Calculated properties

[r2SCAN+DMFT at 600 K with U = 6.9 eV and a fixed double counting] L12 Co3Pt, u: 6.9, double counting: fixed, bands: r2scan, kelvin: 600: percentage of magnetic-ion-derived states at the poorer edge of the DMFT gap Eg, reported as 0 if Eg is zero or set by a wide band = 0.00 %
[PBEsol+DMFT at 600 K with a fixed double counting] HfMoCo5ZnGa2 (C2/m), double counting: fixed, bands: pbesol, kelvin: 600: percentage of magnetic-ion-derived states at the poorer edge of the DMFT gap Eg, reported as 0 if Eg is zero or set by a wide band = 0.00 %
[r2SCAN+DMFT at 600 K with a fixed double counting] tetragonal C5FeTi4 (I4/m, tetragonal), double counting: fixed, bands: r2scan, kelvin: 600: percentage of magnetic-ion-derived states at the poorer edge of the DMFT gap Eg, reported as 0 if Eg is zero or set by a wide band = 0.00 %
[PBEsol+DMFT at 600 K with J = 0.2 eV and a fixed double counting] tetragonal N2VZn (I-42d, tetragonal), j: 0.2, double counting: fixed, bands: pbesol, kelvin: 600: percentage of magnetic-ion-derived states at the poorer edge of the DMFT gap Eg, reported as 0 if Eg is zero or set by a wide band = 0.00 %